DFT results

| Compound | System | Method | Remark | Calculated harmonic O-H stretch frequency [cm^-1] | O–H distance [angstrom] | Bader charge on H [e] |
|---|---|---|---|---|---|---|
| H interstitial in amorphous In-Ga-Zn-O (In:Ga:Zn = 1:3:6) | charge: +1, geometry: hydroxyl, O–Ga: 1.87 Å, O–Zn: 2.05 Å, H to next O: 1.51 Å | DFT (r2SCAN) | a learned potential made the glass; this method's wavenumbers just missed their lab check | 2592 | 1.022 | 0.63 |
| H interstitial in low-density amorphous InGaZnO4 (5.53 g/cm³) | charge state +1, H forms a hydroxyl on an O with one Zn (1.98 Å) and two In neighbours (2.15, 2.49 Å), nearest other O 1.55 Å from H | DFT (r2SCAN) | a learned potential made the glass; this method's wavenumbers just missed their lab check | 2668 | 1.020 | 0.62 |
| interstitial hydrogen in amorphous gallium zinc oxide (Ga:Zn = 1:1) | charge: +1, geometry: hydroxyl, O–Ga: 1.88 Å, O–Zn: 2.12 Å, H to next O: 2.42 Å | DFT (r2SCAN) | a learned potential made the glass; this method's wavenumbers just missed their lab check | 3684 | 0.970 | 0.61 |
| interstitial H in amorphous Ga-Zn oxide (Ga:Zn = 1:2) | charge +1, as a hydroxyl whose O is bonded to Zn at 1.97 Å, Zn at 2.01 Å, Zn at 2.05 Å, with the next O 1.97 Å from H | DFT (r2SCAN) | a learned potential made the glass; this method's wavenumbers just missed their lab check | 3446 | 0.980 | 0.60 |
| interstitial H in amorphous In-Ga-Zn oxide (In:Ga:Zn = 2:2:1) | charge +1, as a hydroxyl whose O is bonded to In at 2.09 Å, In at 2.28 Å, with the next O 1.81 Å from H | DFT (r2SCAN) | a learned potential made the glass; this method's wavenumbers just missed their lab check | 3497 | 0.977 | 0.59 |
| interstitial hydrogen in amorphous indium zinc oxide (In:Zn = 2:1) | q = -1, hydroxyl site: O coordinated by In (2.25 Å), In (2.26 Å), In (2.39 Å), next O 1.77 Å away from H | DFT (r2SCAN) | a learned potential made the glass; this method's wavenumbers just missed their lab check | 3273 | 0.988 | 0.61 |
| interstitial hydrogen in amorphous indium zinc oxide (In:Zn = 1:3) | q = +1, hydroxyl site: O coordinated by Zn (1.94 Å), Zn (1.97 Å), Zn (2.09 Å), next O 1.55 Å away from H | DFT (r2SCAN) | a learned potential made the glass; this method's wavenumbers just missed their lab check | 2713 | 1.015 | 0.62 |
| interstitial hydrogen in amorphous indium zinc oxide (In:Zn = 1:5) | in charge state +1, bonded as H–O(Zn)2(In) with O–Zn 2.04, 2.06 Å and O–In 2.48 Å, next O 1.72 Å from H | DFT (r2SCAN) | a learned potential made the glass; this method's wavenumbers just missed their lab check | 3220 | 0.989 | 0.59 |
| H interstitial in amorphous In-Ga-Zn-O (In:Ga:Zn = 1:1:2) | in charge state -1, bonded as H–O(Zn)2(In) with O–Zn 1.97, 2.05 Å and O–In 2.31 Å, next O 2.01 Å from H | DFT (r2SCAN) | a learned potential made the glass; this method's wavenumbers just missed their lab check | 3354 | 0.986 | 0.59 |
| interstitial hydrogen in amorphous indium gallium oxide (In:Ga = 1:1) | charge state +1, H forms a hydroxyl on an O with one Ga (1.95 Å) and two In neighbours (2.09, 2.49 Å), nearest other O 2.23 Å from H | DFT (r2SCAN) | a learned potential made the glass; this method's wavenumbers just missed their lab check | 3630 | 0.971 | 0.62 |
| interstitial H in amorphous Ga-Zn oxide (Ga:Zn = 2:1) | charge -1, as a hydroxyl whose O is bonded to Ga at 1.99 Å, Ga at 2.01 Å, with the next O 2.19 Å from H | DFT (r2SCAN) | a learned potential made the glass; this method's wavenumbers just missed their lab check | 3719 | 0.966 | 0.57 |
| interstitial hydrogen in amorphous indium gallium oxide (In:Ga = 3:1) | charge -1, hydroxyl O bonded to In at 2.14 and 2.24 Å, next O at 1.82 Å from H | DFT (r2SCAN) | a learned potential made the glass; this method's wavenumbers just missed their lab check | 3367 | 0.982 | 0.59 |